First-principles data

Crystal, Space group, System, Theory, Remark, Result
trigonal Co6Pd, P-3m1, +0.75% biaxial strain in the (0001) plane, MEAM (force field), -, "energy relative to the unstrained cell 1.490 meV/atom; mean in-plane stress, positive in tension 2.675 GPa"
rhombohedral Sb, R-3m, +2.25% biaxial strain in the (11-20) plane, GGA-PBEsol, doubtful, energy relative to the unstrained cell 6.565 meV/atom
HfSnS4, P3m1, -2% biaxial strain in the (0001) plane, PET-OMat-S+D3(BJ) (machine-learned potential), -, "energy relative to the unstrained cell 9.625 meV/atom; mean in-plane stress, positive in tension -3.576 GPa"
trigonal Pb6SeTe5, P-3m1, -2% uniaxial strain along [11-20], r²SCAN, -, "energy relative to the unstrained cell 2.165 meV/atom; uniaxial stress, positive in tension -1.014 GPa"
tetragonal Ca2TiSiO6, P4/mmm, "+1% uniaxial strain along [110], other dimensions held", rigid-ion Morse (force field), -, "energy relative to the unstrained cell 1.180 meV/atom; uniaxial stress, positive in tension 3.548 GPa"
zinc-blende indium antimonide, -, -0.8% uniaxial strain along [111], RPBE, -, "energy relative to the unstrained cell 0.431 meV/atom; uniaxial stress, positive in tension -0.447 GPa"
hexagonal NaNbS2, P6_3/mmc, +1.5% biaxial strain in the (11-20) plane, CHGNet 0.3.0 (machine-learned potential), -, "energy relative to the unstrained cell 1.895 meV/atom; mean in-plane stress, positive in tension 1.068 GPa"
cubic cadmium telluride, -, +4.5% shear strain between [110] and [001], SevenNet-0 (machine-learned potential), -, energy relative to the unstrained cell 3.146 meV/atom; shear stress 0.611 GPa
NaLaZr2O6, Pmma, "+3.6% biaxial strain in the (010) plane, other dimensions held", r²SCAN, -, "energy relative to the unstrained cell 37.43 meV/atom; mean in-plane stress, positive in tension 11.60 GPa"
cubic ScSn3Si4, Pm-3m, -1.5% biaxial strain in the (001) plane, PET-OMat-S (machine-learned potential), -, "energy relative to the unstrained cell 6.217 meV/atom; mean in-plane stress, positive in tension -3.200 GPa"
TiSn2S4Se2, P-3m1, -1.6% biaxial strain in the (0001) plane, PET-MAD-S 1.6+D3(BJ) (machine-learned potential), -, "energy relative to the unstrained cell 5.810 meV/atom; mean in-plane stress, positive in tension -2.623 GPa"
R8 silicon, R-3, -2% biaxial strain in the (0001) plane, spline MEAM (force field), doubtful: this method may have relaxed the cell to another structure than the given one, "energy relative to the unstrained cell 16.46 meV/atom; mean in-plane stress, positive in tension -7.533 GPa"
rhombohedral octalithium plumbate, R-3, +6.75% shear strain between [1-100] and [0001], PET-MAD-S 1.6 (machine-learned potential), -, energy relative to the unstrained cell 7.837 meV/atom; shear stress 4.143 GPa
Fe2CoPd, P4/mmm, -1.5% biaxial strain in the (001) plane, EAM (force field), -, "energy relative to the unstrained cell 0.699 meV/atom; mean in-plane stress, positive in tension -0.695 GPa"
monoclinic cadmium tetraphosphide, P2_1/c, +0.75% uniaxial strain along [001], GGA-PBE, doubtful: it includes the strain energy of another functional's geometry, energy relative to the unstrained cell -0.919 meV/atom
HfZr3O8, Pmm2, +0.5% biaxial strain in the (010) plane, r²SCAN, -, "energy relative to the unstrained cell 0.500 meV/atom; mean in-plane stress, positive in tension 1.415 GPa"
ZnTe, F-43m, -0.5% biaxial strain in the (001) plane, r2SCAN+D3(BJ), -, "energy relative to the unstrained cell 0.426 meV/atom; mean in-plane stress, positive in tension -0.355 GPa"
monoclinic Ga6AlP2As5, Cm, -1% uniaxial strain along [100], GFN1-xTB (tight binding), -, "energy relative to the unstrained cell 0.433 meV/atom; uniaxial stress, positive in tension -0.598 GPa"
CdZnS2, Pm, +0.75% biaxial strain in the (001) plane, Stillinger-Weber (force field), -, "energy relative to the unstrained cell 1.089 meV/atom; mean in-plane stress, positive in tension 1.034 GPa"
trigonal SnPtS4, P-3m1, -1% biaxial strain in the (0001) plane, PET-OMAD-S+D3(BJ) (machine-learned potential), doubtful: it relaxed to a cell whose proportions differ from the given one's by over 8%, "energy relative to the unstrained cell 1.810 meV/atom; mean in-plane stress, positive in tension -1.562 GPa"
InGaP2, P3m1, +3.6% shear strain between [1-100] and [11-20], r²SCAN, -, energy relative to the unstrained cell 3.916 meV/atom; shear stress 1.508 GPa
trigonal CoPt3Al6, P3m1, +0.8% biaxial strain in the (0001) plane, EAM (force field), -, "energy relative to the unstrained cell 0.870 meV/atom; mean in-plane stress, positive in tension 1.079 GPa"
monoclinic ordered Hf0.25Ti0.75O2, C2/m, "+3.6% biaxial strain in the (001) plane, other dimensions held", GGA-PBE, -, "energy relative to the unstrained cell 41.53 meV/atom; mean in-plane stress, positive in tension 15.83 GPa"
tetragonal Sr2TiSnO6, I4/m, +1% uniaxial strain along [001], PET-OMAD-S (machine-learned potential), -, "energy relative to the unstrained cell 0.908 meV/atom; uniaxial stress, positive in tension 2.309 GPa"